Computed values

* Zr4GaSb (space group P4/mcc), Hg substituting for Ga, 1 in 4: PET-OMAD-S (machine-learned potential) ΔE_sub 1.22 eV